DFT results

| formula | space group | case | theory | remark | E − E(I-4 order, 100% unlike pairs) [meV per atom] |
|---|---|---|---|---|---|
| TlInTe5 | I-4 | I-4 order with 33% unlike pairs | r²SCAN+D3(BJ) | doubtful: it includes the strain energy of another functional's geometry | -0.572 |